[rVV10] SnPbSe2Te, freestanding sheet: a-axis lattice constant = 4.146 Å, mean NN distance = 2.882 Å, thickness d from the bottommost to the topmost atom = 7.665 Å